[PET-OMat-S (machine-learned potential)] Sc2TiNbGe2 (scandium titanium niobium germanide) (P-4m2): lowest zone-center optical phonon frequency (negative if imaginary) = 114.3 cm-1
[PET-OMat-S (machine-learned potential)] Cu2CoSnS4 (I-42m) (remark: not the ground state): lowest zone-center optical phonon frequency (negative if imaginary) = 84.24 cm-1